[OFR2] A15 Nb3Al [Pm-3n]: density of states within about 0.4 eV of the Fermi level = 1.276 states/eV per atom